DFT results

Q: What does PBE give for K₃AgCrSeO₈ (No. 156)?
A: The highest Γ-point phonon frequency of the simulation cell is 951.7 cm⁻¹.

Q: What does PET-MAD-S 1.6+D3(BJ) (machine-learned potential) give for the (112̄0) face of AlBN₂ (No. 160) (8.5 Å thick film)?
A: The surface formation energy is 1.53 J/m².

Q: What does PBEsol give for a neutral Al(In) center in ordered In₀.₅Al₀.₅N (No. 156) (supercell size: 36 atoms, reference: pure elements)?
A: The ΔEf is -3.25 eV.

Task: estimate the PBEsol result for Zr₃CN₂ (No. 182).
Answer: E_form -1.51 eV per atom

Task: estimate the PBE result for the (112̄0) face of ordered Ga₀.₅Al₀.₅Sb (No. 160) (8.6 Å thick film).
Answer: EA 3.99 eV

Q: What does PBE give for the (110) face of TaRe₂ (No. 139) (11.1 Å thick film) (remark: doubtful: it includes the strain energy of another functional's geometry)?
A: The surface formation energy is 2.72 J/m².

Task: estimate the WC result for the (100) surface of LaPd2Ge2 (I4/mmm) (8.8 Å film) (remark: doubtful: it includes the strain energy of another functional's geometry).
Answer: surface formation energy 1.29 J/m²

Q: What does r²SCAN+D3(BJ) give for a neutral Se(W) center in TaWSSe₃ (No. 156) (supercell size: 24 atoms, reference: pure elements)?
A: The ΔEf is 4.87 eV.

Task: estimate the HSE06@PBE result for the (112̄0) face of ordered Mg₀.₅Cd₀.₅Se (No. 156) (8.6 Å thick film).
Answer: EA 3.81 eV

Task: estimate the LDA result for SbScSeTe₂ (No. 160).
Answer: E_form -0.80 eV per atom

Task: estimate the LDA result for the (100) face of RuIrO₄ (No. 113) (8.9 Å thick film).
Answer: surface formation energy 2.58 J/m²

Task: estimate the PBE result for the (100) surface of FeCoNi (I4mm) (3.7 Å film).
Answer: mean nearest-neighbour (NN) spacing 2.352 Å, film thickness (nucleus to nucleus) 2.384 Å and shortest interatomic distance 2.213 Å

Q: What does r2SCAN give for the (110) face of α-copper indium diselenide (4.1 Å thick film)?
A: The surface formation energy is 0.36 J/m².

Q: What does PBE give for a Ba(Y) center (site 2 of 3) in ordered Y₃Sc₀.₅In₀.₅N₄ (No. 12) (on 1 of 12 sublattice sites) (remark: doubtful: the moment doesn't fit the electron count, so bands are partly filled on this k-mesh)?
A: The M_tot per cell is 0.667 μ_B and the highest spin moment of any atom is 0.074 μ_B.

Task: estimate the WC result for the (010) surface of Ta2W2Mo (Cm) (9.0 Å film).
Answer: near-Fermi-level density of states (DOS, window half-width ≈ 0.2 eV) 0.774 states/eV per atom

Q: What does HSE06@PBE give for the (112̄0) face of ordered LiTa₀.₅Nb₀.₅O₃ (No. 148) (10.4 Å thick film) (remark: doubtful: the cells may differ in a second way, such as a distortion that only some of them made, so their differences needn't come from the stated change)?
A: The computed energy gap is 5.18 eV.